DFT results

compound, symmetry, case, functional, remark, result, measured
tetragonal Cd2 Fe3 Tl1, "P4/mmm, No. 123", -, LDA, -, bulk modulus B0 122 GPa, -
trigonal Hf1 S1 Te7 Zr3, "P3m1, No. 156", at 6 GPa, HSE06+D3(BJ), -, computed band-gap energy 0.00 eV, -
tetragonal Pd2 Si2 U1, "I4/mmm, No. 139", +1.2% biaxial strain in the (001) plane, HSE06, -, net magnetic moment μ 0.00 μB/atom, -
monoclinic Ag5 Bi1 O5, "C2/m, No. 12", -0.8% biaxial strain in the (001) plane, r2SCAN, -, density of states within about 0.4 eV of the Fermi energy 0.297 states/eV per atom; strain-induced change in total energy 1.019 meV atom⁻¹; average in-plane stress (tensile positive) -1.118 GPa, -
tetragonal Ge1 Se1 U1, "I4/mmm, No. 139", -, mBEEF, -, net magnetic moment μ 0.71 μB/atom, -
Mg3Hg4Se2Te5, R3m, at 6 GPa, HSE06, -, a-axis lattice constant 4.368 Å; lattice parameter c 73.79 Å; calculated density 6.829 g cm⁻³; mean distance to the closest neighbouring atom 2.639 Å; shortest center-to-vertex distance in the Mg coordination polyhedron 2.496 Å; longest Mg–neighbour distance in the first coordination sphere 2.703 Å, -
tetragonal Fe1 Ir2 Zn1, "P4/mmm, No. 123", -, LDA (VWN), not the ground state, density of states within about 0.2 eV of the Fermi energy 0.882 states/eV per atom; mean magnitude of the group velocity on the Fermi surface 3.797 10⁵ m/s; near-EF spin polarization 10.67 %; largest on-site spin moment 1.292 Bohr magnetons, -
beta-BeO, -, +2% biaxial strain in the (100) plane, HSE06, -, lattice parameter c 2.733 Å; calculated density 2.855 g cm⁻³; mean distance to the closest neighbouring atom 1.633 Å; shortest center-to-vertex distance in the O coordination polyhedron 1.633 Å; longest O–neighbour distance in the first coordination sphere 1.689 Å; lattice strain Δd/d0 of the (100) planes -1.380 %, "unstrained BeO (beta, tetragonal, P42/mnm): density = 2.69 g/cm³; unstrained BeO (β, P42/mnm): a = 4.75, c = 2.74 Å (high-temperature phase, prepared at 2100 C, X-ray diffraction)"